Simulation summary

DFT (PBEsol) predicts that the band of the O-H stretch of OH bonded to Si (one mode per cell) at the reacting site after the step Ge-O-H* + HfCl4 → Ge-O-HfCl3* + HCl (earlier: GeCl4 binds at O-H and loses Cl as HCl, then H2O replaces the grafted group's Cl with OH, releasing HCl (three times)) on α-cristobalite SiO2(101) with a single-silanol density of 4.9 nm⁻² (in-plane cell area of 1.6 nm²) (remark: such values missed their lab check in r2SCAN+rVV10; the product may have lower forms) has a harmonic wavenumber of 3641 cm-1.
r2SCAN on HSE06 geometries gives substitutional molybdenum on the zirconium site in monoclinic ZrO2 in P2_1/c (charge 0, spin 1, about C1 symmetry, nucleus: Mo with 7 O at 2.02 to 2.21 Å, part of the defect and with the most spin) (remark: transition-metal guests' couplings missed their lab check; the orbital term is left out, and may be large) an isotropic ⁹⁵Mo hyperfine coupling a of 81.6 MHz and an axial ⁹⁵Mo hyperfine coupling b (A∥ = a + 2b) of -8.53 MHz.
rev-vdW-DF2 predicts that the reaction Rh(acac)(cod)* → Rh(acac)* + cod* on Rh(111) precovered with 11.4 Al per nm² (1.57 nm² cell, acac: acetylacetonate, cod: 1,5-cyclooctadiene) (remark: this method missed its lab check on clean surfaces' barriers; the layer has a lower arrangement that the search missed; the barrier may be far too high, as the path may not begin at the reactant's lowest pose; the saddle has no imaginary mode on a rigid slab; the surface itself rearranges; the search may have missed a lower arrangement of the layer; the clean surface's value is doubtful; it binds differently on the clean surface) has an energy of the transition state less that on the clean surface, both relative to the gas of -1.80 eV.
HSE06 on r2SCAN geometries gives a Zn atom (bonded to 3 O and 1 H; to 4 O without the defect; 1.94 Å from the defect) at an O vacancy holding one H (charge -1; as H on metal; the missing O was bonded to 1 Ga and 3 Zn; nearest metals Ga at 1.8 Å, Zn at 2.1 Å, Zn at 2.2 Å, Zn at 2.8 Å and Zn at 3.2 Å) in amorphous Ga-Zn-O with Ga:Zn = 1:2 (remark: such values missed their lab check; a learned potential made the glass; metals trap two of the electrons, and in HSE06 such forms are almost never as stable as charge +1) a quadrupole coupling C_Q of ⁶⁷Zn of 38.0 MHz.
DFT (r2SCAN) gives an O atom (neighbours Ga at 1.83 Å (which has 4 O), Ga at 1.90 Å (5 O), Zn at 2.02 Å (3 O); 3.66 Å from the defect) at an O vacancy holding one H (charge -1; as H on metal; the missing O was bonded to 1 In, 1 Ga and 1 Zn; nearest metals Ga at 1.8 Å, Zn at 2.1 Å, In at 2.6 Å, Zn at 3.0 Å and Ga at 3.2 Å) in amorphous In-Ga-Zn oxide (In:Ga:Zn = 1:2:1) (remark: such values missed their lab check; a learned potential made the glass; it may ionize in a larger cell; metals trap two of the electrons, and in HSE06 such forms are almost never as stable as charge +1; the sign means little, as η is near 1) a quadrupole coupling C_Q of ¹⁷O of -3.87 MHz and a field-gradient asymmetry η of 0.94.
HSE06 ΔSCF on r2SCAN geometries gives a Ga atom (neighbours O at 1.80, 1.83, 1.88 and 1.96 Å; nearest metal Ga at 3.09 Å; 3.34 Å from the defect) at an O vacancy (charge +2; the missing O was bonded to 3 Ga; nearest metals Ga at 2.4 Å, Ga at 2.8 Å, Ga at 2.9 Å, Ga at 3.2 Å and Ga at 3.3 Å) in amorphous In-Ga-Zn oxide (In:Ga:Zn = 1:4:1) (remark: not checked against measurements; a learned potential made the glass; includes a lasting rearrangement of the glass; without the cell's charged background, about 0.2 eV higher per unit of positive charge) a core-level Ga 2p binding-energy shift (relative to its element's mean in the defect-free film) of 0.29 eV.
DFT (r2SCAN) predicts that substitutional scandium on the magnesium site in MgO in Fm-3m (q = +1) (remark: such values missed their lab check) has an initial-state O 1s binding-energy shift from the perfect crystal (mean over 6 atoms 2.1 Å from the defect's centre) of 0.90 eV.
r2SCAN on r2SCAN+rVV10 geometries gives a free-standing (110) film of 4 cation layers cut from rutile (P42/mnm) SnO2 (2×1 cell, with 1 × (3 O replaced by 2 N) on each face per 43 Å² cell) (remark: not checked against measurements) a surface energy (mean of both faces, relative to the crystal and free NH3 and H2O at 0 K) of 2.65 J/m2, an energy relative to the bulk rutile (P42/mnm) phase and free NH3 and H2O at 0 K of 887.7 meV per cation, an energy change from the bare film (per 3 O replaced by 2 N, taking up NH3 and giving off H2O, negative if favorable) of 3.604 eV and a magnitude of the difference between its faces' vacuum levels of 0.00 eV.
rev-vdW-DF2 gives an ordered monolayer of the aminosilane C16H37NSi (O-H* + R-SiMe2(NMe2) → O-SiMe2R* + HNMe2, R = dodecyl) on Si(111), with one OH on each top Si atom (coverage 2.61 molecules nm⁻², 1 per surface cell) (remark: this kind of calculation missed its lab check; such tilts were far too large) a tilt of the tails from the surface normal of 58 degrees.
hybrid DFT (HSE06) predicts that substitutional nickel on the hafnium site in zircon-type HfSiO4 (charge 0, spin 1, about C1 symmetry, nucleus: Si with 4 O at 1.61 to 1.64 Å, 3.58 Å from the atom with the most spin) (remark: the isotropic part lacks core polarization) has a principal ²⁹Si hyperfine value (smallest in size) of -4.57 MHz, a principal ²⁹Si hyperfine value (middle in size) of -4.63 MHz and a principal ²⁹Si hyperfine value (largest in size) of -6.86 MHz.
LC-ωPBE-D3(BJ)/SMD//B3LYP-D4 gives the In-P bond-breaking step in wet etching of InP (modeled by the In(OH)2(H2O)-PH2 cluster) by liquid water (extra explicit H2O: 3, medium: pure water, reaction: hydrolysis) (remark: this method missed its lab check; no saddle was found, so a constrained structure stands in for it; includes the metal's uptake of water; the metal may hold too few waters) a Gibbs energy of the second transition state relative to the separated reactants (In-P breaks, 25 °C) of 28.9 kJ/mol.
r2SCAN on HSE06 geometries predicts that a complex of nitrogen on the boron site and a boron vacancy defect in h-BN in P6_3/mmc (q = -2, S = 1/2, approximately C1 symmetry, experimental lattice) has a net spin on all the B atoms of 0.21 electrons and a net spin on all the N atoms of 0.79 electrons.